At the r²SCAN level, a defect pair of a substitutional fluorine impurity at the nitrogen site and a substitutional zinc impurity at the gallium site (F_N–Zn_Ga) in α-GaN (charge -1) shows a q_Bader(N) for one atom 2.9 Å from the defect center of -1.61 e, a q_Bader(N) for one atom 3.0 Å from the defect center of -1.59 e, a q_Bader(Ga) for one atom 3.1 Å from the defect center of 1.63 e, a q_Bader(Ga) for one atom 3.3 Å from the defect center of 1.61 e, a q_Bader(N) for one atom 3.6 Å from the defect center of -1.62 e and a q_Bader(Ga) for one atom 3.6 Å from the defect center of 1.61 e. According to rev-vdW-DF2, one Ga atom filling a single Si vacancy 3.3 Å beneath the Ni/Si-terminated (010) facet of NiSi (axes b < a < c) has a z(Ga) − z(top atoms of clean surface) of -3.27 Å, an off-centre displacement of the gallium atom of 0.07 Å, a shortest Ga–Ni distance of 2.36 Å, a shortest Ga–Si distance of 2.71 Å, a Bader charge of the gallium atom of 0.40 e and a largest host-lattice atomic displacement u_max of 0.14 Å. At the r²SCAN level, an O vacancy complexed with NH near the o-Hf0.5Zr0.5O2(100)/a-Al2O3 heterointerface (0.0 Å into the amorphous Al2O3 from interface 1) (remark: one site in one model; the passivant doesn't stay bonded at the defect; not checked against measurements) shows a binding energy (positive if bound) relative to a free NH radical, charge +1 before and after of 4.13 eV. According to HSE06, a defect pair of a substitutional hafnium impurity at the silicon site and a missing nitrogen atom (Hf_Si–V_N) in beta-Si3N4 (P63/m) (charge 0, spin 1/2, on the N site with 3 Si at a mean 1.73 Å, about Cs symmetry, nucleus: N with 2 Si at 1.71 Å and 1 Hf at 2.07 Å, 2.07 Å from the atom with the most spin) (remark: the sign means little, as η is near 1) has a ¹⁴N quadrupole coupling constant e²qQ/h of -1.57 MHz and an asymmetry parameter η of 0.96. According to optB88-vdW//rev-vdW-DF2, ScCp3 adsorbed on Al/Sc-terminated Al3Sc(111) precovered with 10.3 Sc per nm² (2.03 nm² cell) (remark: the same calculation in rev-vdW-DF2 missed its lab check on clean surfaces; an adsorbed state may be short-lived; it may split as it lands; it binds differently on the clean surface) has a change in adsorbate binding energy from the clean surface (positive = weakened, negative = strengthened) of -2.53 eV. According to rev-vdW-DF2//r²SCAN+rVV10, the ligand transfer O* + Hacnac → O-H* + acnac* (acnac = 4-iminopent-2-en-2-olate), which hands acnac to a top Mg atom (originally bonded to 5 O) on bare MgO(100) (1.41 nm² cell) (remark: not checked against measurements) has an initial-state adsorption energy E_ads (negative values indicate binding) of -0.93 eV and an energy change of reaction from isolated reactants to product, with the surface in its lowest-energy structure found of -0.72 eV. At the r²SCAN+rVV10 level, the reaction PH* → P* + H* (decomposition of an adsorbed fragment; the group's H moves to a surface Ge atom that is two bonds from its site) bridging the two atoms of one dimer (Ge and Ge) on otherwise clean germanium (001)-(2×1) surface (2.56 nm² cell) (remark: other bonds change too; the surface rearranged as it relaxed) shows a d(H–Ge) at the TS (bond formed) of 1.66 Å, a d(P–H) at the TS (bond cleaved) of 2.24 Å and a minimum possible magnitude of the imaginary frequency at the saddle point of 592 cm^-1. According to r²SCAN+rVV10, GaMe3/Ru(10-10) (bare surface) (coverage 1.09 per nm², intact) (remark: this method missed its lab check; at best metastable, as a reacted form is lower in r2SCAN+rVV10) has an adsorbate binding energy Eb (more negative = stronger binding) of -1.05 eV. At the r²SCAN level, crystalline AlP (F-43m) containing 6.25 O_P impurities per hundred P sites (1.5×10²¹ cm⁻³) (periodic array of neutral dopants, at the undoped r2SCAN lattice, site symmetry 3m, no spin-orbit coupling) (remark: not checked against measurements; one dopant per cell can't show mixed charge states) shows a host-band free-carrier count per dopant of 0.00. At the HISS + one-dimensional multiphonon theory with HSE06 coupling level, a defect pair of a substitutional tungsten impurity at the hafnium site and hydrogen in an interstitial position (W_Hf–H_i) in monoclinic HfO2 (P21/c) (net spin 2 μB at charge +1 and 1 μB at charge 0, in a metastable form at charge +1) (remark: the carrier changes its orbital on the way; one vibration describes it poorly; the host also self-traps holes; such values missed their lab check badly, and real capture can be far faster) shows a hole capture cross section by direct multiphonon emission at room temperature for the defect in charge state 0 of 8e-18 cm². According to a mean-field microkinetic model on optB88-vdW//rev-vdW-DF2 (worse than guessing on published processes), thermal ALD of Rh on Rh(100) using Rh(acac)(CO)2 and O3 (doses: 10 Pa for 2 s then 100 Pa for 10 s, with 5 s purges, acac: acetylacetonate) (remark: this model missed its lab check; the model has no sink for the precursor's carbon, so any that stays limits growth; saturation is unsure, as dense layers rebuild the surface) has an onset temperature of the ALD window in a scan from 50 to 400 °C of 175 °C. According to HSE06, boron in an interstitial position (B_i) in diamond cubic Si (charge -1) (remark: rough, as its electronic state depends on the k-points) has a shortest B–Si interatomic distance of 1.93 Å, a B–Si stretching force constant for the nearest Si atom of 12.5 eV/Å², an interatomic distance r_B–Si (2nd nearest Si) of 2.00 Å, a radial B–Si force constant kr (2nd closest neighbouring Si atom) of 10.0 eV/Å², a B–Si distance (3rd to 4th nearest Si atoms) of 2.07 Å and a radial force constant per pair for the 3rd to 4th shortest B–Si distances of 5.2 eV/Å².